First-principles data

hydroxylated monoclinic HfO2(-111) with 2.3×10¹⁴ cm⁻² terminal and 2.3×10¹⁴ cm⁻² bridging OH groups, reaction OH* + aniline → NHPh* + H2O (surface group's replacement), 1.31 nm² supercell
functional: r2SCAN+rVV10
Bader charge on the reacting O atom in the transition state: -1.25 e
Bader charge on the reacting N atom in the transition state: -1.28 e
Bader charge on the reacting H atom in the transition state: 0.63 e

amorphous Al2O3 surface with an OH density of 7.2 nm⁻², reaction O-H* + Mo(PhEt)2 → O-Mo(PhEt)(PhEt·H)* (Mo(PhEt)2 = bis(ethylbenzene)molybdenum) at a full inhibitor layer of (dimethylamino)trimethylsilane (bound by SiMe3(NMe2) + H* → SiC3H9* + C2H7N; 2.7 per nm²), surface cell area 1.11 nm²
functional: r2SCAN+rVV10
remark: a spectator ligand has slipped on or left its metal; one patch of a glass that a learned potential made; the slab has a lower form
Bader charge on the reacting O atom in the transition state: -1.44 e
Bader charge on the reacting H atom in the transition state: 0.18 e
Bader charge on the reacting Mo atom in the transition state: 1.29 e
Bader charge on the reacting C atom in the transition state: -0.17 e

amorphous SiO2 surface with an OH density of 4.1 nm⁻², reaction O-H* + HfCl4 → O-HfCl3* + HCl at a full inhibitor layer of acetic acid (bound by AcOH + OH* → C2H3O2* + H2O; 3.4 per nm²), less one molecule per cell,, surface cell area 1.45 nm²
functional: r2SCAN+rVV10
remark: one patch of a glass that a learned potential made; the slab has a lower form
Bader charge on the reacting O atom in the transition state: -1.50 e
Bader charge on the reacting H atom in the transition state: 0.44 e
Bader charge on the reacting Hf atom in the transition state: 2.55 e
Bader charge on the reacting Cl atom in the transition state: -0.47 e